crystal & symmetry & method & remark & result \\
\hline
L13 CuPt$_3$ & - & MEAM (force field) & - & average volume per atom 14.4 A^3/atom \\
V$_2$Ti$_4$CN$_5$ & P3m1, No. 156 & SCAN & doubtful: it includes the strain energy of another functional's geometry & E$_f$ -1.46 eV/atom \\